Calculated properties

compound; symmetry; system; method; remark; result
α-cristobalite SiO2(101) with 4.9 single silanols per nm²; -; Ga atom (bonded to 3 I, and to O of the surface) of intact adsorbed GaI3, coverage 0.61 per nm²; HSE06 ΔSCF on r²SCAN+rVV10 geometries; not checked against measurements; gallium 2p3/2 core-electron binding energy shift (ΔCEBE) from Ga bonded to 3 I in gaseous GaI3 -1.01 eV
β-Ga2O3; C2/m; vacancy of Ga next to interstitial H, on the Ga site with 4 O neighbours at a mean 1.84 Å, net spin 1 μB at charge -1 and 0 μB at charge -2, in a metastable form at charge -2; HSE06; -; "configuration coordinate displacement ΔQ for the -1/-2 transition 2.44 amu^½ Å; largest single-atom relaxation between charge states -1 and -2 0.17 Å"
NbAs; I41md; free-standing 0.68 nm thick (112) film, 6 atomic layers, unlike faces with the top one Nb-terminated, with 3.2 F atoms/nm² adsorbed in an ordered layer on the top face, 300 K, current along [11-1]; RPBE on rescaled r²SCAN geometries; "not checked against measurements; functionals differ widely on its moments; very sensitive to the Fermi level"; "ballistic-limit G/W 1.02 G₀/nm; ballistic conductance normalised to cross-sectional area 0.115 ×10¹⁵ S/m²; area-normalized ballistic conductance relative to bulk 3.61; bulk-normalized conductivity (CRTA, same τ as bulk) 1.55; majority-spin ballistic conductance fraction G_maj/(G_maj + G_min) 40 %"
Si–N bond cleavage by aqueous HF2⁻ in the silicon nitride cluster model Si(NH2)2(OH)-NHSiH3; -; no added explicit water, 1 mol L⁻¹ etchant, associative reaction path; LC-ωPBE-D3(BJ)/SMD//B3LYP-D4; "this method missed its lab check; probably overstates the barrier, as another protonated group would leave first; with so few waters the barrier may be far off; ωB97M-V's Si-N barriers are far below those from measured etch rates"; "overall free-energy barrier ΔG‡ (25 °C, largest climb from the reactants or any earlier minimum) 77.0 kJ mol⁻¹; base-10 logarithm of the per-bond Eyring rate in s⁻¹ at 25 °C and an etchant concentration of 1 mol L⁻¹ -0.7"
amorphous oxide with a metal composition of In:Ga:Zn = 5:1:6; -; "Zn atom (bonded to 4 O; 3.99 Å from the defect) at interstitial H (charge -1; as H on metal; nearest metals Zn at 1.6 Å, Zn at 1.9 Å, In at 2.0 Å, Zn at 2.2 Å and In at 3.4 Å)"; HSE06 on r²SCAN geometries; "such values missed their lab check; a learned potential made the glass; usually not the lowest form at this charge"; C_Q(⁶⁷Zn) -21.5 MHz
4H-SiC; -; H_{i}–Ge_{Si} pair, at the k site of the Si sublattice, magnetization 0 μB (charge state +1) and 1 μB (charge state 0), metastable geometry in charge state +1; r²SCAN + one-dimensional multiphonon theory with HSE06 coupling; "a lower electronic state was found; one charge is never the lowest (negative U); one vibration describes it poorly; such values missed their lab check badly, and real capture can be far faster"; hole-capture cross section of the 0 charge state at room temperature, direct multiphonon process 1e-16 cm²
the reaction Ru(C2H5)Cp(CO)2* → Ru(C2H4)Cp(CO)2* + H* on Ru(10-15) precovered with 8.9 CO per nm²; -; 1.69 nm² cell; harmonic transition-state theory on rev-vdW-DF2; "this method missed its lab check on clean surfaces' barriers; may be too fast, as any rise to the separated fragments isn't counted"; "200 °C forward rate constant, log10(k/s⁻¹) 3.6; 300 °C forward rate constant, log10(k/s⁻¹) 5.2; 400 °C forward rate constant, log10(k/s⁻¹) 6.3"
bare m-ZrO2(-111) surface; -; "C atom (in C2H5; bonded to 3 H and C) of the adsorbed product of the step ZnEt* → Zn* + Et* (earlier: ZnEt2 dissociates at its bond to Et), at a coverage of 0.75/nm²"; PBEsol ΔSCF on r²SCAN+rVV10 geometries; "its lab check passed, but had no case like this; the product may have lower forms"; C 1s core ionization energy (relative to the vacuum level of the surface with no adsorbate, calibrated using one experimental peak) 289.36 eV
gas-phase silylation reaction MoCl4 + Si2Cl6 → Mo(SiCl3)Cl3 + SiCl4; -; -; ωB97X-D3(BJ); -; "Mo–Cl bond distance (reacting bond, first reactant) 2.22 Å; Mo–Cl Mayer bond order in the first reactant (reacting bond) 1.12; Hirshfeld atomic charge on molybdenum in reactant 1 0.61 e; reacting Si–Si bond distance in reactant 2 2.31 Å; Mayer bond order for the Si-Si bond of the second reactant that undergoes reaction 0.90; net atomic charge of the reacting Si in reactant 2 by Hirshfeld partitioning 0.24 e"
Ta in place of one Ti atom 0.2 Å below the TiN(100) surface; -; -; rev-vdW-DF2; this method missed its lab check on pure metals; substitution energy of Ta for Ti relative to bulk Ta and bulk Ti 1.34 eV
reaction Ir(EtCp)(cod)* + H* → Ir(cod)* + EtCpH* on Ir(211) precovered with 5.5 H per nm²; -; 1.82 nm² cell, EtCpH: 1-ethylcyclopentadiene, cod: 1,5-cyclooctadiene; rev-vdW-DF2; "this method missed its lab check on clean surfaces' barriers; the barrier may be far too high, as the path may not begin at the reactant's lowest pose; the clean surface's value is doubtful; the barrier may be too low, as DFT didn't follow the whole path; the clean surface was searched harder than the layer; only an estimate, as no saddle converged; the clean surface's cell may differ in width"; ΔE_TS relative to the clean surface (gas-phase reference for both) 2.88 eV
α-AlF3(01-12) with one added AlF3 unit; -; reaction Al(CH3COO)* + 2 F* → AlF2(CH3COO)(g) at the added Al atom (originally bonded to 5 F), 1.92 nm² cell; r²SCAN+rVV10; "not checked against measurements; a state may be metastable"; ΔE_des of the etch product 3.47 eV
subsurface interstitial P under the Pd(100) surface; -; 1.6 P atoms/nm², most stable site up to 2.15 Å deep; BEEF-vdW on rescaled rev-vdW-DF2 geometries; "the same calculation in rev-vdW-DF2 missed its lab check on pure metals; a host atom moved far off its site; metastable, as a structure with a displaced host atom lies lower"; "P absorption energy E_abs referenced to gas-phase PH3 − 3/2 H2 (negative values are exothermic) -1.88 eV; ΔE vs. P(ads) 0.70 eV"
Si vacancy near the interface between SiO2 and relaxed Si0.5Ge0.5(001); -; d_int = 3.3 Å in Si0.5Ge0.5 (interface #2), 1NN shell: 2 Ge, 2 Si; HSE06; "one site in one model; one charge is only metastable; a nearby site is lower; a lower state of another sort isn't counted; includes a wider rearrangement of the stack; this method missed its lab check"; "thermodynamic charge transition level ε(+1/0) referenced to the Si0.5Ge0.5 valence band maximum -0.23 eV; conduction band minimum of Si0.5Ge0.5 minus the (+1/0) charge transition level 1.16 eV; (+1/0) charge transition level above the a-SiO2 VBM 4.03 eV; E_CBM(a-SiO2) − ε(+1/0) 3.44 eV"
non-crystalline In-Ga oxide of metal composition In:Ga = 1:2; -; "In atom (bonded to 5 O; 2.93 Å from the defect) at an O vacancy (charge +2; the missing O was bonded to 1 In and 2 Ga; nearest metals Ga at 2.1 Å, Ga at 2.2 Å, In at 2.9 Å, In at 3.3 Å and Ga at 3.4 Å)"; HSE06 on r²SCAN geometries; "such values missed their lab check, which had only other elements; a learned potential made the glass"; C_Q (e²qQ/h) of ¹¹⁵In -524 MHz
unmodified platinum (111); -; ordered monolayer of the phosphonic acid C11H25O4P (R-PO(OH)2 → RPO3H* + ½ H2, R = 11-hydroxyundecyl), 3.75 × 10¹⁴ molecules/cm², 1 per cell; BEEF-vdW on rev-vdW-DF2 geometries; "this kind of calculation missed its lab check; such changes were mostly too negative"; ΔΦ -1.16 eV
N2O(ads) on Rh(111) (1.9 CH3C5H4/nm² preadsorbed); -; supercell area of 1.57 nm²; RPBE//rev-vdW-DF2; the same calculation in rev-vdW-DF2 missed its lab check on clean surfaces; adsorption energy ΔE_ads (exothermic negative) 0.16 eV
elementary step PH2* + * → PH* + H* on Mo5Si3(110) with Si termination; -; -; harmonic transition-state theory on r²SCAN+rVV10//rev-vdW-DF2; "the same calculation in rev-vdW-DF2 missed its lab check on barriers; the barrier may be too low, as DFT didn't follow the whole path"; "200 °C forward rate constant, log10(k/s⁻¹) 2.7; 300 °C forward rate constant, log10(k/s⁻¹) 4.6; 400 °C forward rate constant, log10(k/s⁻¹) 5.9; log10 of the reverse rate constant in s⁻¹ at 300 °C, per site at unit coverages 4.6"
GaSb; F-43m; under [110] uniaxial tensile stress; r2SCAN; -; tensile modulus at low strain 89 GPa
monoclinic HfO2; P21/c; C on O's site next to S on O's site, charge -1, spin 1/2, on the O site with 4 Hf at a mean 2.20 Å and the O site with 3 Hf at a mean 2.08 Å, about C1 symmetry, nucleus: S with 4 Hf at 2.37 to 3.02 Å, 1 C at 2.39 Å and 1 O at 2.70 Å, part of the defect, 2.39 Å from the atom with the most spin; PBEsol on HSE06 geometries; this charge is never the stable one; local spin population from Voronoi analysis 0.227 electrons
CaMgSi2O6 with an amorphous structure; -; reaction Si-O + NH3 → Si-NH2 + H-O of one molecule with one Si-O bond, one bond selected for low E_TS, r = 1.7 Å, CN(attacked Si) = 5 O, CN(leaving O) = 2 Si, θ(Si–O–Si) = 126°; rev-vdW-DF2 on r²SCAN+rVV10 geometries; "barely checked against measurements; a learned potential made the glass; other bonds change too; probably about 0.2 eV too low, to judge by coupled cluster on molecules; the search is unsure in glasses with a metal; includes the molecule's move from another atom, where it may react more easily"; activation energy relative to the molecule's lowest-energy state next to the bond 0.47 eV
w-AlN; -; O_{N}–C_{N} pair, charge +1, spin 1/2, about C1 symmetry, nucleus: C with 4 Al at 1.91 to 2.04 Å, part of the defect and with the most spin; HSE06; -; "smallest-magnitude principal value of the ¹³C hyperfine tensor -35.0 MHz; A(¹³C) principal value (second largest in magnitude) -35.5 MHz; largest-magnitude principal value of the ¹³C hyperfine tensor 130 MHz; core-polarization correction to the ¹³C Fermi-contact hyperfine coupling -61.4 MHz"
amorphous oxide with a metal composition of In:Ga:Zn = 2:1:2; -; Ga atom (bonded to 4 O at 1.80 to 1.90 Å), quenched sample no. 5, free of defects; r2SCAN; "such values missed their lab check; a learned potential made the glass"; "⁷¹Ga quadrupolar coupling constant C_Q -18.4 MHz; EFG asymmetry parameter η 0.85"
cubic Y2O3; -; Si_{Y}–F_{O} pair, charge state -2, C1 symmetry; HSE06 at r²SCAN's lattice; the structure may be metastable in r2SCAN; "average distance between the defect Si atom and 2 neighboring O atoms 1.776 Å; average distance between the defect F atom and 2 neighboring Y atoms 2.200 Å"